Li6Hg3Al4SiS14 (P3) by r²SCAN → bulk modulus 45 GPa
TlIn5GaO9F3 (P1) by G0W0 with the Wannier-Mott model (from r2SCAN) (remark: with the binding by the Wannier-Mott model) → calculated optical gap by G0W0 and the Bethe-Salpeter equation 2.62 eV, energy of the lowest direct exciton by G0W0 and the Bethe-Salpeter equation 2.68 eV
HfSiAs (Pnma), (210) surface by r²SCAN → surface energy 1.32 J/m²
Zr4Si5Se3 (P4mm) by r²SCAN → volume 18.5 Å³ per atom